Relaxed structures from a DFT study of Pt on Si's site next to interstitial Na in Si (Fd-3m)

They can include metastable forms and reference structures, such as a clean host or a free molecule. Learned potentials proposed many of the starting structures, and made any amorphous part.

A periodic cell (NaPtSi255, charge -1), relaxed in DD-r2SCAN (8.5% exact exchange):
257
Lattice="-10.8755 10.8755 10.8755 10.8755 -10.8755 10.8755 10.8755 10.8755 -10.8755" pbc="T T T"
Si 10.878 8.159 -8.16
Si 8.166 10.88 -8.16
Si 9.521 6.803 -6.796
Si 6.814 9.524 -6.794
Si 10.878 5.443 -5.438
Si 16.302 5.441 -5.436
Si 5.446 5.462 -5.435
Si 8.166 8.162 -5.433
Si 5.463 10.889 -5.429
Si 4.079 4.106 -4.077
Si 9.52 4.083 -4.081
Si 14.949 4.079 -4.08
Si 6.817 6.802 -4.064
Si 12.236 6.798 -4.073
Si 9.523 9.516 -4.068
Si 6.816 12.244 -4.075
Si 4.21 9.563 -3.946
Si 5.434 2.733 -2.722
Si 16.312 2.722 -2.724
Si 8.168 5.437 -2.711
Si 13.589 5.434 -2.714
Si 2.721 5.462 -2.71
Si 10.878 8.153 -2.706
Si 2.726 10.889 -2.692
Si 8.168 10.88 -2.708
Si 5.438 13.589 -2.718
Si 5.512 8.149 -2.644
Si 4.071 1.369 -1.366
Si 1.364 4.094 -1.354
Si 6.801 4.081 -1.355
Si 12.24 4.066 -1.356
Si 4.065 17.662 -1.377
Si 17.662 4.078 -1.349
Si 4.092 6.802 -1.339
Si 9.528 6.786 -1.341
Si 14.944 6.791 -1.349
Si 1.362 9.524 -1.342
Si 6.847 9.52 -1.308
Si 4.081 12.244 -1.339
Si 2.716 2.725 0
Si 8.156 2.713 0
Si 13.585 2.694 0.007
Si -0.002 5.441 0.011
Si 5.445 5.437 0.012
Si 10.879 5.412 0.015
Si 16.3 5.428 0.013
Si 13.586 8.15 0.012
Si 2.723 8.162 0.011
Si 8.19 8.153 0.035
Si -0.004 10.88 0.01
Si 5.448 10.88 0.012
Si 2.717 13.6 0.01
Si 0.004 16.309 -0.004
Si 5.425 16.312 -0.007
Si 2.715 19.028 -0.012
Si 12.274 1.283 1.375
Si 1.359 1.362 1.357
Si 6.777 1.368 1.357
Si 17.68 1.361 1.353
Si 9.537 4.031 1.381
Si -1.358 4.079 1.364
Si 4.074 4.083 1.364
Si 14.948 4.054 1.365
Si 1.36 6.803 1.366
Si 6.815 6.786 1.372
Si 12.235 6.779 1.369
Si -1.365 9.518 1.365
Si 4.088 9.516 1.367
Si 9.538 9.518 1.382
Si 1.36 12.236 1.366
Si 6.804 12.245 1.366
Si -1.355 14.955 1.362
Si 4.073 14.959 1.363
Si 1.358 17.674 1.355
Si -1.354 20.393 1.355
Si 10.784 -2.432 2.628
Si 5.427 -2.714 2.715
Si 13.659 -0.152 2.654
Si 2.716 0 2.715
Si 8.13 0.014 2.711
Si 10.89 2.638 2.735
Si 0.002 2.719 2.721
Si 5.427 2.725 2.72
Si 16.306 2.694 2.728
Si -2.724 5.434 2.724
Si 2.718 5.443 2.722
Si 8.171 5.412 2.723
Si 13.587 5.408 2.726
Si 10.885 8.147 2.729
Si -0.004 8.159 2.722
Si 5.449 8.153 2.723
Si -2.724 10.876 2.724
Si 2.722 10.875 2.721
Si 8.164 10.883 2.724
Si 0.001 13.595 2.722
Si 5.437 13.601 2.722
Si -2.708 16.316 2.718
Si 2.716 16.319 2.72
Si 9.476 -3.985 4.035
Si 14.938 1.283 4.039
Si 4.072 -4.073 4.078
Si 14.993 -3.985 4.122
Na 12.235 -3.927 4.079
Si 1.359 -1.358 4.079
Si 6.779 -1.351 4.076
Pt 12.234 -1.272 4.079
Si 9.53 1.283 4.118
Si -1.354 1.36 4.079
Si 4.072 1.36 4.078
Si 12.234 4.031 4.079
Si 1.359 4.082 4.079
Si 6.8 4.066 4.084
Si 17.669 4.066 4.073
Si -1.365 6.798 4.078
Si 4.083 6.798 4.08
Si 9.525 6.779 4.08
Si 14.944 6.779 4.078
Si 1.359 9.518 4.079
Si 6.807 9.516 4.079
Si -1.362 12.237 4.079
Si 4.08 12.237 4.078
Si -4.074 14.97 4.083
Si 1.359 14.957 4.079
Si 2.715 -2.716 5.441
Si 0.002 0 5.442
Si 5.427 0.004 5.442
Si 13.578 2.638 5.423
Si -2.709 2.725 5.437
Si 2.715 2.719 5.437
Si 8.163 2.694 5.43
Si 0 5.443 5.435
Si 5.442 5.434 5.434
Si 10.881 5.408 5.432
Si 16.298 5.412 5.434
Si 8.168 8.15 5.43
Si 13.584 8.147 5.428
Si -2.732 8.153 5.435
Si 2.722 8.16 5.435
Si -0.004 10.875 5.436
Si 5.442 10.876 5.434
Si -2.719 13.601 5.436
Si 2.717 13.595 5.435
Si 10.803 -5.426 5.51
Si 8.124 -2.7 5.461
Si 13.685 -2.433 5.529
Si 10.809 -0.151 5.504
Si 9.475 -6.809 6.838
Si 6.776 -4.075 6.803
Si 12.278 -3.985 6.837
Si 4.072 -1.357 6.803
Si 12.195 1.283 6.783
Si 1.358 1.362 6.8
Si 6.788 1.361 6.804
Si 14.932 4.031 6.777
Si -1.356 4.083 6.793
Si 4.076 4.079 6.793
Si 9.52 4.054 6.793
Si -4.097 6.786 6.785
Si 1.358 6.803 6.792
Si 6.806 6.791 6.789
Si 12.233 6.779 6.788
Si -1.37 9.516 6.79
Si 4.083 9.518 6.792
Si 9.535 9.514 6.778
Si -4.086 12.245 6.791
Si 1.358 12.236 6.792
Si 6.799 12.237 6.792
Si 9.426 -1.354 6.887
Si -2.727 5.437 8.145
Si 2.72 5.441 8.146
Si 8.169 5.428 8.144
Si 13.59 5.412 8.142
Si 10.883 8.15 8.145
Si -5.473 8.153 8.123
Si -0.005 8.162 8.147
Si 5.452 8.157 8.141
Si -2.73 10.88 8.145
Si 2.722 10.88 8.147
Si 8.186 10.879 8.127
Si 0.001 13.6 8.147
Si 10.883 -8.149 8.166
Si 8.134 -5.421 8.179
Si 5.422 -2.718 8.172
Si 10.853 -2.7 8.189
Si 2.714 0 8.162
Si 8.093 0.007 8.22
Si 0.002 2.725 8.157
Si 5.432 2.722 8.156
Si 10.883 2.694 8.15
Si 9.521 -9.514 9.514
Si 9.51 -4.075 9.537
Si 1.359 -1.359 9.527
Si -1.353 1.369 9.524
Si 4.073 1.362 9.519
Si 9.509 1.361 9.525
Si -4.083 4.081 9.512
Si 1.354 4.094 9.512
Si 6.806 4.078 9.507
Si 12.229 4.066 9.513
Si -1.374 6.802 9.496
Si 4.083 6.801 9.495
Si 9.524 6.791 9.507
Si -4.129 9.52 9.466
Si 1.356 9.524 9.499
Si 6.84 9.516 9.473
Si -1.363 12.244 9.497
Si 4.084 12.236 9.508
Si 6.754 -1.359 9.559
Si -2.794 8.149 10.801
Si 2.741 8.175 10.844
Si -0.009 10.889 10.85
Si 5.5 10.883 10.813
Si 8.162 -8.153 10.877
Si 8.141 -2.718 10.891
Si 0.004 0.007 10.884
Si 5.407 0.003 10.906
Si -2.716 2.733 10.879
Si 2.71 2.726 10.867
Si 8.157 2.722 10.881
Si -0.003 5.462 10.867
Si 5.459 5.454 10.854
Si 8.172 8.157 10.861
Si -10.872 10.876 10.871
Si -5.45 10.88 10.865
Si 4.167 9.522 12.146
Si -1.492 9.563 12.103
Si 6.787 -4.084 12.244
Si 1.359 1.374 12.241
Si 6.794 1.362 12.24
Si -1.361 4.106 12.234
Si 4.118 4.066 12.195
Si -4.099 6.802 12.221
Si 6.818 6.801 12.23
Si 1.315 6.89 12.196
Si -6.805 9.516 12.225
Si 4.058 -1.361 12.255
Si 2.79 5.449 13.523
Si 5.425 -2.726 13.602
Si 2.709 0.008 13.604
Si -0.002 2.743 13.593
Si 5.446 2.726 13.603
Si -2.728 5.463 13.592
Si 5.469 8.175 13.572
Si -4.084 4.094 14.949
Si 1.359 -1.36 14.954
Si 6.786 -1.359 14.954
Si -1.354 1.374 14.954
Si 4.072 1.374 14.954
Si 1.359 4.101 14.954
Si 0.008 0.008 16.305
Si 5.429 0.007 16.309
Si -2.728 2.726 16.306
Si 2.72 2.743 16.315
Si 4.056 -1.357 17.651
Si 1.359 1.374 17.667
Si 2.714 0.007 19.024
Si 1.358 -1.359 20.382

A periodic cell (NaPtSi255, charge +1), relaxed in r2SCAN:
257
Lattice="-10.8885 10.8885 10.8885 10.8885 -10.8885 10.8885 10.8885 10.8885 -10.8885" pbc="T T T"
Si 8.167 10.865 -8.162
Si 9.537 6.805 -6.793
Si 6.803 9.513 -6.798
Si 12.253 9.518 -6.802
Si 9.528 12.219 -6.797
Si 6.751 14.828 -6.706
Si 10.904 5.449 -5.425
Si 5.445 5.451 -5.443
Si 8.169 8.16 -5.436
Si 5.439 10.864 -5.431
Si 10.893 10.871 -5.436
Si 8.178 13.536 -5.388
Si 9.533 4.094 -4.071
Si 14.979 4.088 -4.069
Si 6.805 6.804 -4.076
Si 12.274 6.806 -4.056
Si 4.074 9.514 -4.071
Si 9.53 9.517 -4.073
Si 6.796 12.204 -4.046
Si 5.442 2.726 -2.722
Si 10.893 2.733 -2.71
Si 8.168 5.449 -2.713
Si 13.647 5.448 -2.682
Si 5.442 8.161 -2.714
Si 10.896 8.164 -2.712
Si 8.168 10.861 -2.697
Si 5.442 13.607 -2.723
Si 2.725 16.337 -2.727
Si 9.528 1.364 -1.359
Si 6.807 4.084 -1.359
Si 4.081 6.802 -1.356
Si 9.532 6.806 -1.353
Si 9.525 12.243 -1.355
Si 4.079 12.251 -1.36
Si 1.364 14.982 -1.364
Si 6.802 14.968 -1.361
Si 1.37 20.405 -1.37
Si 12.261 4.087 -1.347
Si 17.705 4.05 -1.347
Si 6.802 9.513 -1.344
Si 2.734 2.699 0.005
Si 8.166 2.723 0.001
Si 13.596 2.691 0
Si 19.053 2.665 -0.01
Si 5.443 5.442 0.003
Si 10.895 5.446 0.005
Si 2.724 8.177 -0.003
Si 8.169 8.162 0.009
Si 0.014 10.931 -0.012
Si 5.444 10.892 0.001
Si 2.73 13.625 -0.003
Si 8.164 13.609 0.001
Si 0.004 16.34 -0.003
Si 0.007 21.755 -0.003
Si 16.366 5.36 0.083
Si 1.369 1.334 1.358
Si 12.236 1.342 1.366
Si 17.687 1.325 1.367
Si 6.805 1.361 1.359
Si -1.365 3.994 1.363
Si 14.958 4.024 1.384
Si 4.084 4.077 1.359
Si 9.53 4.084 1.359
Si 1.385 6.806 1.361
Si 6.804 6.806 1.361
Si 12.26 6.806 1.361
Si 4.084 9.534 1.363
Si 9.53 9.527 1.363
Si 1.369 12.277 1.364
Si 6.805 12.251 1.363
Si -1.357 14.986 1.361
Si 4.088 14.979 1.363
Si 1.365 17.694 1.361
Si -1.357 20.402 1.362
Si 5.446 -2.723 2.724
Si 16.327 -2.728 2.726
Si 2.73 -0.014 2.725
Si 8.164 0.002 2.722
Si 13.594 -0.025 2.723
Si 0.014 2.681 2.734
Si 5.444 2.719 2.722
Si 10.891 2.723 2.718
Si 16.306 2.652 2.739
Si 2.724 5.434 2.726
Si 8.169 5.45 2.714
Si 13.623 5.439 2.714
Si 5.443 8.17 2.72
Si 10.895 8.165 2.717
Si -2.724 10.947 2.732
Si 2.734 10.913 2.717
Si 8.166 10.888 2.721
Si 0.007 13.633 2.726
Si 5.448 13.616 2.723
Si -2.716 16.34 2.727
Si 2.727 16.338 2.723
Si 0.004 19.049 2.726
Si 0.045 8.245 2.805
Si 4.085 -4.082 4.086
Si 9.517 -4.084 4.086
Si 14.961 -4.083 4.091
Si 6.802 -1.356 4.083
Si 12.235 -1.373 4.086
Si 14.946 1.315 4.1
Si 4.079 1.36 4.082
Si 9.525 1.368 4.078
Si 1.352 4.076 4.079
Si 6.802 4.098 4.067
Si 12.257 4.083 4.079
Si -1.436 6.779 4.097
Si 4.081 6.809 4.078
Si 9.532 6.806 4.076
Si 6.807 9.528 4.081
Si 1.404 9.588 4.138
Si -1.354 12.286 4.094
Si 4.091 12.263 4.091
Si -4.081 14.984 4.085
Si 1.37 14.984 4.092
Si 5.443 -5.444 5.446
Si 10.876 -5.443 5.449
Si 2.725 -2.725 5.449
Si 8.16 -2.718 5.445
Si 5.442 0.004 5.445
Si 10.887 0.007 5.438
Si 2.717 2.721 5.444
Si 13.608 2.717 5.443
Si 8.168 2.75 5.419
Si -0.028 5.423 5.434
Si 10.896 5.448 5.434
Si 16.329 5.439 5.44
Si 5.442 5.451 5.436
Si -2.749 8.177 5.446
Si 8.168 8.162 5.436
Si 5.442 10.885 5.444
Si 10.893 10.878 5.433
Si 8.163 13.605 5.445
Si 13.595 -2.725 5.456
Si 2.728 8.16 5.456
Si -0.012 10.916 5.464
Si -2.721 13.632 5.455
Si 2.725 13.618 5.454
Si 9.519 -6.809 6.807
Si 6.796 -4.077 6.805
Si 12.225 -4.083 6.819
Si 4.077 -1.358 6.807
Si 9.517 -1.344 6.795
Si 1.356 1.36 6.805
Si 6.796 1.408 6.768
Si 12.245 1.363 6.806
Si -1.371 4.067 6.816
Si 4.074 4.097 6.794
Si 9.53 4.095 6.795
Si 14.966 4.081 6.804
Si -4.093 6.8 6.806
Si 1.336 6.806 6.792
Si 6.805 6.807 6.798
Si 12.274 6.805 6.778
Si -1.37 9.532 6.804
Si 4.087 9.525 6.812
Si 9.533 9.517 6.793
Si 6.809 12.241 6.807
Si -4.08 12.259 6.804
Si 1.364 12.263 6.82
Si 8.178 0.076 8.11
Si 10.904 8.162 8.147
Si 8.139 -5.454 8.164
Si 13.617 -5.437 8.155
Si 5.44 -2.716 8.171
Si 10.86 -2.7 8.177
Si 2.72 0.006 8.168
Si 13.606 0.002 8.167
Si -0.002 2.716 8.173
Si 5.439 2.748 8.153
Si 10.893 2.74 8.158
Si -2.729 5.441 8.166
Si 2.706 5.448 8.155
Si 8.169 5.451 8.158
Si -5.446 8.167 8.164
Si -0.012 8.166 8.162
Si 5.445 8.16 8.166
Si -2.725 10.895 8.166
Si 2.717 10.881 8.167
Si 8.167 10.868 8.156
Si 5.437 13.594 8.169
Si 6.751 -1.217 9.428
Si 12.292 -6.865 9.473
Si 9.452 -4.057 9.514
Si 1.368 -1.36 9.532
Si 12.24 -1.353 9.532
Si 4.058 1.408 9.511
Si 9.528 1.393 9.519
Si 1.346 4.096 9.525
Si 6.803 4.099 9.52
Si -6.803 6.805 9.525
Si -1.371 6.807 9.525
Si 4.072 6.806 9.52
Si 9.537 6.806 9.515
Si -4.083 9.527 9.524
Si 1.353 9.523 9.525
Si 6.807 9.516 9.525
Si -6.797 12.237 9.52
Si 4.081 12.234 9.531
Si 9.535 12.214 9.517
Si 4.148 -4.082 9.599
Si 10.933 -5.522 10.806
Si 2.734 -2.716 10.897
Si 7.966 -2.523 10.87
Si 0.003 0 10.892
Si 5.418 0.071 10.871
Si 2.705 2.748 10.888
Si 8.167 2.747 10.884
Si -5.442 5.446 10.887
Si -0.012 5.45 10.888
Si 5.438 5.451 10.885
Si -8.162 8.162 10.887
Si -2.728 8.166 10.887
Si 2.712 8.16 10.886
Si 8.172 8.16 10.884
Si -5.44 10.884 10.888
Si -0.011 10.879 10.887
Si 5.439 10.867 10.887
Na 9.471 -4.083 12.25
Si 4.069 -1.301 12.226
Si 9.523 -1.271 12.248
Si 1.348 1.381 12.245
Si 6.799 1.398 12.244
Si -1.37 4.088 12.249
Si 4.075 4.098 12.25
Si -4.086 6.806 12.25
Si 1.35 6.806 12.25
Si 6.805 6.806 12.25
Si -6.8 9.521 12.248
Si 4.075 9.514 12.249
Pt 6.795 -4.083 12.25
Si -1.37 9.523 12.251
Si 5.477 -2.636 13.528
Si 7.967 -5.643 13.63
Si 2.707 0.032 13.611
Si -0.011 2.733 13.612
Si 5.439 2.745 13.612
Si -2.728 5.446 13.612
Si 2.712 5.451 13.614
Si -0.012 8.161 13.612
Si 4.148 -4.083 14.9
Si 1.373 -1.364 14.958
Si 6.816 -1.327 14.958
Si -1.36 1.359 14.97
Si 4.081 1.378 14.968
Si -4.083 4.084 14.975
Si 1.353 4.089 14.974
Si 2.759 -2.725 16.293
Si 5.437 0.018 16.33
Si 2.717 2.73 16.332
Si 4.091 -1.365 17.68
Si 1.364 1.348 17.679
Si 4.087 4.086 17.687
Si 2.725 -0.007 19.046
Si -0.012 2.695 19.035

A periodic cell (NaPtSi255, net moment 1 μB), relaxed in r2SCAN:
257
Lattice="-10.8885 10.8885 10.8885 10.8885 -10.8885 10.8885 10.8885 10.8885 -10.8885" pbc="T T T"
Si 10.89 8.167 -8.168
Si 8.175 10.891 -8.168
Si 9.532 6.809 -6.805
Si 6.822 9.535 -6.799
Si 10.891 5.449 -5.445
Si 16.324 5.447 -5.442
Si 5.457 5.458 -5.432
Si 8.177 8.169 -5.439
Si 5.473 10.899 -5.429
Si 4.085 4.099 -4.08
Si 9.532 4.088 -4.087
Si 14.967 4.083 -4.082
Si 6.827 6.809 -4.067
Si 12.25 6.806 -4.079
Si 9.535 9.529 -4.075
Si 6.826 12.261 -4.076
Si 4.222 9.57 -3.942
Si 5.443 2.73 -2.723
Si 16.329 2.723 -2.722
Si 8.18 5.442 -2.714
Si 13.608 5.441 -2.717
Si 2.733 5.457 -2.707
Si 10.892 8.165 -2.714
Si 2.736 10.9 -2.691
Si 8.179 10.892 -2.711
Si 5.445 13.609 -2.72
Si 5.525 8.155 -2.64
Si 4.075 1.369 -1.367
Si 20.415 1.359 -1.356
Si 1.362 4.094 -1.353
Si 6.807 4.086 -1.358
Si 12.25 4.075 -1.358
Si 14.965 6.8 -1.352
Si 4.072 17.689 -1.373
Si 17.681 4.081 -1.348
Si 4.098 6.808 -1.338
Si 9.538 6.801 -1.348
Si 1.366 9.535 -1.343
Si 6.858 9.534 -1.307
Si 4.09 12.261 -1.339
Si 0.003 -0.001 0
Si 2.72 2.726 0.002
Si 8.164 2.721 -0.001
Si 13.603 2.705 0.005
Si -0.002 5.447 0.01
Si 5.452 5.442 0.014
Si 10.892 5.431 0.009
Si 16.32 5.436 0.013
Si 2.726 8.169 0.012
Si 8.201 8.163 0.035
Si 13.606 8.163 0.008
Si -0.002 10.891 0.01
Si 5.454 10.892 0.014
Si 2.72 13.616 0.011
Si 0.002 16.329 -0.004
Si 5.43 16.33 -0.007
Si 2.718 19.053 -0.007
Si 12.254 1.315 1.369
Si 1.36 1.363 1.361
Si 6.784 1.373 1.355
Si 17.695 1.359 1.362
Si -1.362 4.083 1.366
Si 4.079 4.087 1.367
Si 9.536 4.061 1.37
Si 14.963 4.064 1.369
Si 1.361 6.809 1.367
Si 6.818 6.801 1.373
Si 12.251 6.795 1.368
Si -1.364 9.527 1.366
Si 4.09 9.529 1.37
Si 9.549 9.53 1.383
Si 1.361 12.251 1.367
Si 6.811 12.257 1.369
Si -1.357 14.972 1.361
Si 4.078 14.976 1.366
Si 1.36 17.694 1.357
Si -1.357 20.416 1.359
Si 10.778 -2.479 2.609
Si 5.433 -2.719 2.718
Si 16.36 -2.706 2.711
Si 13.624 -0.073 2.703
Si 2.72 0.001 2.721
Si 8.137 0.011 2.708
Si 0.002 2.724 2.723
Si 5.434 2.727 2.724
Si 10.893 2.684 2.727
Si 16.325 2.703 2.73
Si 2.721 5.448 2.726
Si 8.175 5.431 2.727
Si 13.605 5.427 2.727
Si -0.003 8.167 2.725
Si 5.452 8.165 2.727
Si 10.898 8.16 2.732
Si -2.723 10.887 2.726
Si 2.724 10.889 2.725
Si 8.171 10.892 2.727
Si 0 13.612 2.725
Si 5.443 13.616 2.724
Si -2.714 16.336 2.721
Si 2.719 16.337 2.724
Si 4.077 -4.079 4.084
Si 9.482 -4.019 4.051
Na 12.249 -3.989 4.084
Si 15.017 -4.02 4.117
Si 1.361 -1.36 4.084
Si 6.788 -1.353 4.078
Pt 12.25 -1.346 4.085
Si 9.537 1.314 4.089
Si 14.96 1.312 4.078
Si -1.356 1.362 4.084
Si 4.077 1.362 4.084
Si 1.361 4.086 4.084
Si 6.809 4.074 4.085
Si 12.249 4.057 4.084
Si 17.689 4.074 4.082
Si -1.366 6.805 4.083
Si 4.087 6.805 4.084
Si 9.534 6.795 4.085
Si 14.965 6.795 4.082
Si 1.361 9.528 4.084
Si 6.811 9.528 4.085
Si -1.362 12.251 4.083
Si 4.084 12.252 4.084
Si -4.077 14.983 4.086
Si 1.361 14.975 4.084
Si 2.719 -2.721 5.447
Si 0.002 0.001 5.447
Si 5.435 0.003 5.447
Si -2.713 2.727 5.443
Si 2.719 2.724 5.444
Si 8.172 2.703 5.438
Si 13.605 2.683 5.44
Si 0 5.448 5.442
Si 5.449 5.441 5.442
Si 10.893 5.427 5.44
Si 16.323 5.431 5.441
Si -2.731 8.165 5.441
Si 2.724 8.167 5.442
Si 8.173 8.163 5.441
Si 13.6 8.16 5.435
Si -0.002 10.889 5.442
Si 5.444 10.887 5.442
Si -2.721 13.615 5.443
Si 2.721 13.612 5.442
Si 8.152 13.609 5.438
Si 10.811 -5.464 5.522
Si 8.138 -2.706 5.457
Si 10.872 -0.073 5.462
Si 13.722 -2.482 5.56
Si 6.789 -4.08 6.811
Si 4.079 -1.361 6.808
Si 9.496 -1.364 6.838
Si 12.244 1.314 6.797
Si 1.361 1.363 6.807
Si 6.803 1.359 6.805
Si -1.358 4.087 6.801
Si 4.084 4.083 6.802
Si 9.535 4.064 6.798
Si 14.962 4.061 6.797
Si -4.097 6.801 6.795
Si 1.36 6.809 6.8
Si 6.813 6.8 6.799
Si 12.247 6.795 6.799
Si -1.369 9.529 6.798
Si 4.085 9.527 6.801
Si 9.534 9.526 6.799
Si 6.8 12.247 6.806
Si -4.09 12.257 6.798
Si 1.361 12.251 6.8
Si 9.478 -6.834 6.855
Si 12.282 -4.022 6.853
Si -5.479 8.163 8.132
Si 10.895 -8.168 8.181
Si 8.143 -5.43 8.19
Si 5.433 -2.722 8.177
Si 10.876 -2.707 8.195
Si 2.719 -0.001 8.167
Si 8.143 0.004 8.19
Si 0.001 2.727 8.166
Si 5.443 2.723 8.163
Si 10.895 2.704 8.161
Si -2.73 5.442 8.153
Si 2.723 5.447 8.158
Si 8.179 5.436 8.154
Si 13.606 5.431 8.158
Si -0.005 8.169 8.155
Si 5.454 8.167 8.155
Si 10.892 8.163 8.16
Si -2.733 10.892 8.153
Si 2.724 10.891 8.157
Si 8.177 10.89 8.156
Si 0.001 13.616 8.156
Si 9.522 -4.08 9.545
Si 1.362 -1.361 9.534
Si 6.789 -1.363 9.544
Si -1.354 1.369 9.534
Si 4.083 1.359 9.523
Si 9.527 1.359 9.531
Si -4.086 4.086 9.526
Si 1.359 4.094 9.521
Si 6.817 4.081 9.516
Si 12.248 4.075 9.525
Si -1.377 6.808 9.505
Si 4.088 6.808 9.511
Si 9.533 6.8 9.52
Si -4.136 9.534 9.475
Si 1.355 9.535 9.51
Si 6.821 9.526 9.511
Si 4.082 12.248 9.525
Si -1.369 12.261 9.506
Si -2.803 8.155 10.808
Si 8.166 -8.165 10.892
Si 8.155 -2.722 10.9
Si 0.004 0.004 10.894
Si 5.433 0.002 10.9
Si -2.721 2.73 10.89
Si 2.715 2.721 10.875
Si 8.169 2.723 10.89
Si -0.012 5.458 10.875
Si 5.466 5.458 10.866
Si 2.734 8.182 10.86
Si 8.177 8.167 10.879
Si -5.458 10.892 10.879
Si -0.015 10.9 10.858
Si 5.467 10.892 10.865
Si -1.5 9.57 12.11
Si -1.363 4.1 12.248
Si 4.132 4.054 12.2
Si -4.106 6.809 12.235
Si 6.821 6.809 12.245
Si 1.329 6.868 12.203
Si -6.813 9.529 12.242
Si 4.114 9.524 12.218
Si 6.797 -4.088 12.257
Si 4.076 -1.362 12.257
Si 1.363 1.368 12.252
Si 6.81 1.359 12.25
Si 2.799 5.425 13.534
Si 8.161 -5.448 13.614
Si 5.436 -2.726 13.615
Si 2.719 0.004 13.614
Si -0.005 2.731 13.607
Si 5.458 2.721 13.618
Si -2.735 5.459 13.6
Si 1.361 -1.36 14.972
Si 6.799 -1.361 14.971
Si -1.359 1.368 14.974
Si 4.08 1.368 14.97
Si -4.089 4.095 14.97
Si 1.361 4.08 14.972
Si 0.003 0.004 16.33
Si 5.438 0.004 16.328
Si 2.726 2.731 16.338
Si 4.061 -1.358 17.673
Si 1.359 1.368 17.692
Si 2.717 0.004 19.05
Si 1.359 -1.361 20.41
